First-principles data

Compound, System, Theory, Remark, Rising-edge energy at 0.25 Mb in the O K-edge absorption spectrum [eV], Spectral centroid Ec of the oxygen K-edge absorption in the range 528 to 548 eV [eV], O K-edge XANES peak energy (peak 1 of 3) [eV], Energy of the 2nd of 3 peaks in the O K-edge XANES [eV], Energy of the 3rd of 3 absorption maxima at the oxygen K edge [eV]
amorphous InGaZnO4 generated with a cooling rate of 3 K/ps, "O atom (neighbours Zn at 1.97 Å (which has 4 O), In at 2.23 Å (6 O), In at 2.26 Å (6 O), In at 2.27 Å (6 O)), defect-free, quenched sample 4, 1 eV broadening, energy scale calibrated to ZnO's measured peak", r²SCAN with a full core hole, such values missed their lab check; a learned potential made the glass, 531.64, 538.19, 533.1, 537.3, 539.3